Calculated properties

Calculations on an isolated slab with 6 metal-atom layers built from bulk P21/c ZrO₂ in the (010) orientation (2 NH₃(ads) per side per cell, cell area 27 Å²) with PBEsol on r2SCAN+rVV10 geometries (remark: not checked against measurements) yield a surface energy (mean of both faces, relative to the crystal and free NH3 at 0 K) of 0.57 J/m2, an energy relative to the bulk monoclinic (P21/c) phase and free NH3 at 0 K of 160.4 meV per cation and an energy change from the bare film (per NH3 taken up, negative if favorable) of -0.632 eV.

With r2SCAN on r2SCAN+rVV10 geometries, we obtain for an unsupported 12-cation-layer (001) slab cleaved from ferroelectric o-HfO₂ (Pca21) (P along c, 1 F⁻ adsorbed on the P+ surface and 1 F substituting for O on the P− surface per 26 Å²) (remark: not checked against measurements) a surface energy (mean of both faces, relative to the crystal and free HF and H2O at 0 K) of 1.16 J/m2, an energy relative to the bulk monoclinic (P21/c) phase and free HF and H2O at 0 K of 220.4 meV per cation, an energy of the crystal that it was cut from relative to the bulk monoclinic (P21/c) phase of 61.7 meV per cation and a vacuum level at the polarization's positive face minus that at its negative face of -0.40 eV.